Computed values

According to DFT-r2SCAN, cubic rocksalt (B1) AlN with 16.7% boron substitution on the cation sublattice (relaxed lattice parameters and positions (zero stress), one Al40B8N48 SQS, no configurational averaging) (remark: the same calculation in r2SCAN+rVV10 missed its lab check) has an E − Ewz of 426.6 meV per formula unit.
At the HSE06 on r²SCAN geometries level, an O atom (bonded to 1 In, 1 Ga and 2 Zn at 1.84 to 2.24 Å) in amorphous phase of InGaZnO4 (3 K/ps quench) (non-defective cell, melt-quench realization 3) (remark: such values missed their lab check; a learned potential made the glass) shows a C_Q(¹⁷O) of -2.97 MHz.
According to ωB97X-D3(BJ), the gas-phase reaction HCl + SiH3OSiOSiH3 → SiHCl(OSiH3)2 (second reactant: a molecular model of a twofold Si, which is a silylene; surface modeled: silica) has a q(Si) at the reaction center of the product molecule (Hirshfeld) of 0.50 e.
According to DFT-HSE06, an interstitial Mg atom in ordered Ge0.25Si0.75 [P-4m2] (chemically ordered alloy) (remark: a lower state may be missing; a less sure level; may be too deep; this method missed its lab check) has a (+2/+1) CTL above the VBM of 0.74 eV and a (+2/+1) CTL below the CBM of 0.19 eV.
At the ωB97M-V/SMD//B3LYP-D4 level, the aqueous cleavage of the Si-As bond of Si(OH)3-AsH2 (a cluster model of arsenic-doped silicon) by HF (3 added explicit waters, c(etchant) = 1 mol/L, along the associative path) (remark: this method missed its lab check) shows a ΔE_elec of the product complex vs. separated reactants of -132.5 kJ mol⁻¹.
At the DFT-HSE06 level, interstitial Mo in diamond cubic Si [Fd-3m] (charge +1, spin 1/2, about C3v symmetry, nucleus: Si with 4 Si at 2.34 to 2.35 Å, 4.83 Å from the atom with the most spin) (remark: sensitive to the k-mesh; rough, as it's sensitive to the k-mesh; the isotropic part lacks core polarization) shows a smallest-magnitude principal value of the ²⁹Si hyperfine tensor of -32.3 MHz, an intermediate-magnitude principal value of the ²⁹Si hyperfine tensor of -32.3 MHz and a largest-magnitude principal component of A(²⁹Si) of -57.5 MHz.
At the LC-ωPBE-D3(BJ)/SMD//B3LYP-D4 level, the aqueous cleavage of the Si-Ge bond of Si(GeH3)(OH)2-GeH3 (a cluster model of SiGe) by water (helped by HF) (3 further explicit waters, etchant at 1 mol/L, direct path with no adduct) (remark: this method missed its lab check) shows a ΔG of the reactant complex vs. separated reactants (25 °C) of 24.2 kJ mol⁻¹, a relative free energy of the first TS at 25 °C (Si–O formation, Si–Ge rupture and H transfer, separated reactants taken as zero) of 100.0 kJ mol⁻¹, a ΔG of the intermediate vs. separated reactants (bond broken, new group bound to the center, 25 °C) of 90.9 kJ mol⁻¹ and a Gibbs energy ΔG of the post-reactive complex relative to the reactants at infinite separation (25 °C) of -64.7 kJ mol⁻¹.
At the HSE06 on r²SCAN geometries level, an O atom (bonded to 3 In and 1 Zn at 1.99 to 2.31 Å) in amorphous 5:1:6 indium-gallium-zinc oxide (non-defective cell, melt-quench realization 2) (remark: such values missed their lab check; a learned potential made the glass) shows a C_Q(¹⁷O) of -2.51 MHz.
According to optB88-vdW//rev-vdW-DF2, cyclo-C(CH2CH3)(O)CHCHCHCH adsorbed on Ru(10-15) (remark: the same calculation in rev-vdW-DF2 missed its lab check) has an E_f [CH4(g)/H2O(g)/H2(g) reference] of 4.94 eV.
According to LAK on r²SCAN geometries, an O atom (bonded to 1 In and 2 Ga; 2.93 Å from the defect) at interstitial H (charge -1; as a hydroxyl; nearest metals Ga at 2.4 Å, Ga at 2.4 Å, Ga at 2.5 Å, In at 2.7 Å and In at 2.9 Å) in amorphous 1:4:1 indium-gallium-zinc oxide (remark: such values missed their lab check; a learned potential made the glass; metals trap two of the electrons, and in HSE06 such forms are almost never as stable as charge +1; includes a lasting rearrangement of the glass) has a C_Q(¹⁷O) of 4.55 MHz.
At the rev-vdW-DF2//r²SCAN+rVV10 level, the reaction Hf* + Hacac(g) → Hf(acac)* + H* (on O) at a top Hf atom (originally bonded to 6 O) on pristine monoclinic HfO2(-111) (1.31 nm² surface cell) (remark: not checked against measurements) shows a ΔE_uptake of the ligand of -2.39 eV.
According to r²SCAN+rVV10, HI on the bare cobalt (0001) surface (molecularly adsorbed at 1.19 per nm²) (remark: this method missed its lab check; at best metastable, as a reacted form is lower in r2SCAN+rVV10) has an E_slab+ads − E_slab − E_ads,free of -0.65 eV.